{"formula": "HF/Si(100) at a coverage of 5.1 HF per nm² (starting from the clean p(2×2) buckled-dimer surface)", "case": "recoil ejection of H from the surface, PKA: outermost H with 1 H–Si bond to the surface, direction: outward normal, cell: 1.18 nm², temperature: 0 K", "xc": "r²SCAN", "remark": "Bader's method divides the host's own bonds unreliably", "mean partial charge from Bader analysis on the silicon attached to it before momentum transfer [e]": 0.69}
{"formula": "interstitial N2 molecule in a-InGaZnO of composition In:Ga:Zn = 2:1:3", "case": "mean over positions adjacent to cavities, electron chemical potential at the CBM, measured from N2 gas", "xc": "HSE", "remark": "a learned potential made the glass; not checked against measurements; without dispersion", "energy of formation for charge state 0 [eV]": 1.81}
{"formula": "CCCHO(ads) on Mo(110)", "xc": "r²SCAN+rVV10//rev-vdW-DF2", "remark": "the same calculation in rev-vdW-DF2 missed its lab check", "formation energy E_f with respect to gaseous CH4, H2O and H2 [eV]": 2.56}
{"formula": "gas-phase reaction WO(OiPr)4 → WO(OH)(OiPr)3 + propene", "xc": "r²SCAN-D4//PBE0-D3(BJ)", "remark": "not checked against measurements", "one-step enthalpy of the transition state relative to the reactants at 298 K [kJ/mol]": 206.2}
{"formula": "wurtzite GaN", "sg": "P6_3mc", "case": "germanium replacing gallium (Ge_Ga), charge state +1, free-carrier scattering neglected, directionally averaged", "xc": "PBEsol (partly with r²SCAN force constants) + T-matrix and Boltzmann transport", "remark": "the same calculation in r2SCAN missed its lab check on dopants that give free carriers; the defect's scattering is probably a little low", "lattice thermal conductivity at 300 K for a defect concentration of 1 × 10¹⁷ cm⁻³ [W/mK]": 224, "phonon heat conductivity for 1 × 10¹⁸ defects per cubic centimetre at 300 K [W/mK]": 224, "lattice thermal conductivity at 300 K for a defect concentration of 1 × 10¹⁹ cm⁻³ [W/mK]": 221, "300 K lattice thermal conductivity at a defect density of 1E20 cm-3 [W/mK]": 201, "lattice thermal conductivity at 300 K for a defect concentration of 1 × 10²¹ cm⁻³ [W/mK]": 138}
{"formula": "InP", "sg": "F-43m", "case": "ordered alloy with Sc on 1 of 8 In sites, neutral In7ScP8 cell of symmetry F-43m", "xc": "GGA-PBEsol", "mean a-axis lattice parameter in terms of the host cell [Å]": 5.882}
{"formula": "methylated amorphous SiO2 with 2.8 Si-CH3/nm² and 1.4 OH/nm² (model of SiOCH)", "case": "reaction O-H* + SiH3Cl → O-SiH2Cl* + H2, 10 Pa gas pressure, 1.45 nm² cell", "xc": "transition-state theory on HSE06-D3(BJ)//r²SCAN+rVV10", "remark": "r2SCAN+rVV10 missed its lab check on sticking probabilities; one patch of a glass that a learned potential made; the slab may have a lower form; with estimated vibrations", "log10 of the first-order rate constant for reaction of the adsorbed species, in s⁻¹, at 250 °C": -2.7}
{"formula": "InGaZnO4 glass", "case": "reaction In-O + H2O → In-OH + H-O of one molecule with one In-O bond, at one 2.1 Å bond picked for a low product, with the attacked In bonded to 5 O, and the leaving O to 2 In and 2 Zn at angles of 101°, 119° and 128° to the bond", "xc": "r²SCAN on r²SCAN+rVV10 geometries", "remark": "the same calculation in r2SCAN+rVV10 missed its lab check on reaction energies; a learned potential made the glass; other bonds change too; the search is unsure in glasses with a metal; the molecule falls apart with no barrier; the attacked bond doesn't fully break", "overall reaction energy from the free gas molecule and guest-free glass to the product (negative if downhill) [eV]": -0.51}
{"formula": "clean (110) surface of tungsten", "case": "dicarbonyl(methylcyclopentadienyl)(nitrosyl)molybdenum adsorbed, in-plane cell area 1.13 nm²", "xc": "RPBE//r²SCAN+rVV10", "remark": "not checked against measurements; the adsorbed molecule has a nearly broken bond", "adsorption energy for molecular (undissociated) adsorption, negative if favorable [eV]": -3.54}
{"formula": "Si-terminated bare CoSi2(111) surface (outermost trilayer Si-Co-Si)", "case": "Si atom (bonded to O and 3 C) of intact adsorbed SiMe3(OH), θ = 0.91 nm⁻²", "xc": "r²SCAN ΔSCF on r²SCAN+rVV10 geometries", "remark": "not checked against measurements; the hole is probably overscreened in this small cell", "core-level Si 2p3/2 binding-energy shift (relative to Si bonded to O and 3 C in gaseous SiMe3(OH), after adding the adsorbate-free surface's work function) [eV]": 0.50, "final-state (screening) part of the Si 2p3/2 shift (relative to Si bonded to O and 3 C in gaseous SiMe3(OH), after adding the adsorbate-free surface's work function) [eV]": -1.73}
{"formula": "fcc Ir Σ3 (55-1)/(117) [1-10] asymmetric tilt grain boundary", "xc": "r²SCAN", "largest interstitial void radius, measured to the nearest nucleus [Å]": 2.07}
{"formula": "amorphous In-Ga-Zn-O (In:Ga:Zn = 3:1:1)", "case": "O atom (neighbours In at 2.01 Å (which has 5 O), In at 2.06 Å (5 O), In at 2.08 Å (6 O); 2.86 Å from the defect) at an O vacancy holding one H (charge +1; as H on metal; the missing O was bonded to 3 In; nearest metals In at 2.0 Å, In at 2.1 Å, In at 2.2 Å, In at 3.2 Å and Ga at 3.6 Å)", "xc": "r²SCAN", "remark": "not checked against measurements; a learned potential made the glass; without the cell's charged background, about 0.2 eV higher per unit of positive charge; with the core hole its sign may differ", "O 1s binding energy shift without final-state effects, relative to the O average in the defect-free film [eV]": -0.41, "initial-state oxygen 1s core-electron binding energy minus that of the same atom without the defect [eV]": 0.26}
{"formula": "antiparallel PtSe2 homobilayer switching from AbC AcB to AbC BaC stacking by interlayer sliding", "case": "at 2 GPa vertical pressure, sites listed from the bottom up, capitals for anions", "xc": "r²SCAN+rVV10", "remark": "not checked against measurements", "monolayer C11^2D [N/m]": 81.9, "monolayer C12^2D [N/m]": 22.9}
{"formula": "a free-standing (111) film of 5 cation layers cut from monoclinic (P21/c) Hf0.5Zr0.5O2", "case": "Hf and Zr in alternate planes, with 4 × (O replaced by NH) on each face per 49 Å² cell", "xc": "r²SCAN+rVV10", "remark": "not checked against measurements; sensitive to the arrangement of H; the k-mesh can miss a band edge", "higher of the two faces' vacuum levels minus the valence band edge energy [eV]": 5.11, "lower of the two faces' vacuum levels minus the valence band edge energy [eV]": 5.08, "depth of the conduction band minimum below the higher of the two surface vacuum levels [eV]": 1.34, "lower-vacuum-level-side electron affinity [eV]": 1.31, "computed VBM–CBM gap (counting any surface states) [eV]": 3.77}
{"formula": "tetragonal (P42/nmc) Hf0.5Zr0.5O2 with Ge on 6.25% of the cation sites and Ti on 6.25% of the cation sites", "case": "stress-free, one quasi-random Hf14Zr14Ge2Ti2O64 cell", "xc": "r²SCAN", "remark": "the same calculation in r2SCAN+rVV10 missed its lab check; the tetragonal cell is distorted, and is tetragonal only on average; the cell is held, and may deform if free; functionals disagree widely", "εr^S (static, mean)": 44.9, "minimum principal static dielectric constant (clamped, constant strain)": 18.1, "second-largest principal static permittivity at constant strain": 52.3, "maximum principal value of the clamped static dielectric tensor (constant strain)": 64.3}
{"formula": "O interstitial in amorphous In-Ga-Zn-O (In:Ga:Zn = 1:1:2)", "case": "site hosting a peroxide anion at net defect charge 0, cation–O distances 1.93 Å (Ga) and 2.19 Å (In) for one atom, 2.07 Å (In) and 2.20 Å (Zn) for the other", "xc": "r²SCAN", "remark": "a learned potential made the glass; not checked against measurements, and a related check on crystals missed; a single hole may be bound too weakly; one site in one model", "effective electron–electron correlation energy U [eV]": -0.08}
{"formula": "gaseous Mn(acac)2", "case": "acac: acetylacetonato", "xc": "PBE0-D3(BJ)", "permanent electric dipole moment [D]": 0.00, "HOMO energy level [eV]": -6.02, "computed HOMO–LUMO gap [eV]": 4.51, "E_ZPE [kJ/mol]": 590.6, "entropy at 298 K and standard pressure [J/(mol K)]": 579, "harmonic frequency of the strongest IR band [cm-1]": 1644}
{"formula": "dipolar dissociation (DD) channel e⁻ + CH2ClI → Cl⁻ + [CH2I]⁺ + e⁻ (gas phase)", "xc": "PBE0-D3(BJ)//ωB97X-D3(BJ)", "remark": "not checked against measurements", "thermochemical threshold at 0 K [eV]": 8.27}
{"formula": "RhSi (rhodium silicide)", "sg": "Pnma", "case": "(111)-oriented surface, outer planes as cut: Rh/Si/Rh/Si at depths of 0.0/0.8/1.0/1.1 Å, axes: 5.6 × 3.1 × 6.4 Å", "xc": "RPBE//rev-vdW-DF2", "remark": "not checked against measurements", "γ_surf [J/m2]": 1.60}
{"formula": "amorphous In-Ga-Zn-O (In:Ga:Zn = 1:4:1)", "case": "O vacancy (charge +1; the missing O was bonded to 1 In and 2 Ga; nearest metals Ga at 1.8 Å, Ga at 1.9 Å, In at 2.2 Å, Ga at 3.0 Å and Ga at 3.2 Å)", "xc": "HSE", "remark": "not checked against measurements; a learned potential made the glass", "E(q) − [E(q+1) + E(q−1)]/2 (positive means charge state q is never stable) [eV]": 0.93}
{"formula": "vacuum-separated HfO2 (101) slab containing 8 cation planes and constructed from the non-centrosymmetric orthorhombic structure (space group Pca2_1)", "case": "polar axis ∥ c, H2O adsorbed on both sides (3 per side per 36 Å² cell), the positive side losing 1 H⁺ per cell to the negative side", "xc": "r²SCAN+rVV10", "remark": "not checked against measurements", "γ_surf (mean of both faces, relative to the crystal and free H2O at 0 K) [J/m2]": -0.08, "E_form from bulk monoclinic P21/c and free molecular H2O at 0 K [meV per cation]": 22.6, "relative energy of the parent bulk polymorph, referenced to bulk monoclinic P21/c [meV per cation]": 44.8, "reaction energy per cell of the bare film taking up H2O (negative when exothermic) [eV]": -11.120}
{"formula": "aqueous oxidation of the Si-Si bond of SiH2-SiH2 in the ring SiH2(SiH2)3 (a cluster model of amorphous silicon) by peracetic acid", "case": "stepwise oxidation mechanism, 3 additional explicit waters, etchant concentration 1 mol/L", "xc": "PBE0-D3(BJ)/SMD//B3LYP-D4", "remark": "this method missed its lab check", "ΔGRC relative to isolated reactants (T = 25 °C) [kJ/mol]": 28.6, "G(intermediate) − G(separated reactants) with the bond still intact at 25 °C [kJ/mol]": 74.8, "G(TS2) − G(separated reactants) at 25 °C (TS2: Si–O formation, Si–Si and O–O cleavage, 2 H transfers) [kJ/mol]": 80.6, "product-complex free energy at 25 °C, referenced to the free reactants [kJ/mol]": -483.8}
{"formula": "monoclinic Ga2O3", "case": "magnesium interstitial (Mg_i), growth conditions chosen to minimise the dopant's formation energy, Mg chemical potential -2.95 eV referenced to the element", "xc": "r²SCAN with HSE06 band edges + a hydrogenic model with r²SCAN's band mass", "remark": "a lower state may be missing; not checked against measurements", "formation energy at the VBM for charge state +1 [eV]": 0.90, "formation energy at the VBM for charge state 0 [eV]": 5.07}
{"formula": "antipolar orthorhombic (Pbca) ZrO2 with Ce on 12.5% of the cation sites, with the dopants filling adjacent cation planes in turn, normal to the polar phase's a axis", "case": "unstrained Zr28Ce4O64 supercell", "xc": "r²SCAN+rVV10", "Ce effective coordination number": 6.8, "average length of bonds to Ce [Å]": 2.269, "Zr effective coordination number": 6.8, "average length of bonds to Zr [Å]": 2.155, "O effective coordination number": 3.4, "average length of bonds to O [Å]": 2.163}